Computed values

Within PET-OMAD-S (machine-learned potential), V8Pd (I4/mmm) (at 3 GPa) is found to have a lowest Γ-point phonon frequency excluding acoustic modes (imaginary reported as negative) of 129.9 cm^-1.
L12 Fe3Ge (-1.6% equibiaxial strain in (001)) was studied in SevenNet-l3i5 (machine-learned potential), where its lowest Γ-point phonon frequency excluding acoustic modes (imaginary reported as negative) equals 113.6 cm^-1.